Computed values

A primary knock-on magnesium atom in MgO (magnesium oxide) (Fm-3m, cubic) ([0.39 -0.47 -1] recoil in a 184-atom cell at 0 K, 6-fold O coordination, launched 32° from the vector to a bonded neighbour, initial line of flight passing 1.1 Å from the O atom 1.8 Å ahead) was studied in r²SCAN molecular dynamics (remark: this method missed its lab check in oxides; from the kinematics of one head-on collision with a free atom), where its minimum xenon ion kinetic energy to reach the recoil threshold for any stable defect equals 112 eV and its threshold electron energy for any lasting knock-on damage equals 453 keV.
Within r²SCAN molecular dynamics, a primary knock-on nitrogen atom in Si3N4 (silicon nitride) (β-Si3N4 structure, PKA off the threefold axes with 3 Si neighbors, 182-atom supercell, 0 K, recoil direction [0.21 -0.78 0.57 1], 27° from the direction to a bonded neighbor, impact parameter 0.8 Å with the Si atom 1.5 Å ahead) (remark: not checked against measurements; from the kinematics of one head-on collision with a free atom) is found to have a minimum xenon ion kinetic energy to reach the recoil threshold for any stable defect of 68.0 eV and a threshold electron energy for any lasting knock-on damage of 134 keV.
Within r²SCAN molecular dynamics, a primary knock-on arsenic atom in GaAs (gallium arsenide) (F-43m, cubic) (primary knock-on atom with 4 bonds to Ga, initial velocity along [0.75 0.4 1], 54° from head-on with a bonded neighbor, aimed 1.3 Å wide of the As atom 3.8 Å ahead, 144-atom system at 0 K) (remark: not checked against measurements; from the kinematics of one head-on collision with a free atom) is found to have a minimum xenon ion kinetic energy to reach the recoil threshold for any stable defect of 14.8 eV and a threshold electron energy for any lasting knock-on damage of 349 keV.
Within r²SCAN molecular dynamics, a recoiling Si atom in Si (Fd-3m) (bonded to 4 Si, 144-atom cell at 0 K, kicked about 3° off [-1-1-1], 69° from pointing at a bonded neighbour, on a line that passes 2.0 Å from the Si atom 4.0 Å ahead) (remark: not checked against measurements; may be too low, as the damage wasn't relaxed; from the kinematics of one head-on collision with a free atom) is found to have a minimum xenon ion kinetic energy to reach the recoil threshold for any stable defect of 17.9 eV and a threshold electron energy for any lasting knock-on damage of 119 keV.
Within r²SCAN molecular dynamics, a primary knock-on silicon atom in SiO2 (silica) (α-quartz structure, bonded to 4 O, 180-atom cell at 0 K, kicked about 3° off the line of one of its bonds, away from that neighbour, 66° from pointing at a bonded neighbour, 68° from the c axis, on a line that passes 1.4 Å from the Si atom 4.7 Å ahead) (remark: this method missed its lab check in oxides; from the kinematics of one head-on collision with a free atom) is found to have a minimum xenon ion kinetic energy to reach the recoil threshold for any stable defect of 64.4 eV and a threshold electron energy for any lasting knock-on damage of 355 keV.
Within r²SCAN molecular dynamics, a recoiling C atom in SiC (F-43m) (bonded to 4 Si, 184-atom cell at 0 K, kicked about 3° off [100], 52° from pointing at a bonded neighbour, on a line that passes 0.2 Å from the C atom 4.3 Å ahead) (remark: not checked against measurements; from the kinematics of one head-on collision with a free atom) is found to have a minimum xenon ion kinetic energy to reach the recoil threshold for any stable defect of 58.6 eV and a threshold electron energy for any lasting knock-on damage of 90.5 keV.